Computed values

When GaOBr (Pca21) is calculated with hybrid DFT (HSE06), the computed min. direct gap is 3.30 eV.
We ran r2SCAN+U on BaFeO3 (C2/c) and found that its computed min. direct gap is 1.86 eV.
When MnNb2S4 (Pc) is calculated with r2SCAN+rVV10, the computed min. direct gap is 0.95 eV.
When RaYMn2O5 (P222_1) is calculated with DFT (r2SCAN), the computed min. direct gap is 0.05 eV.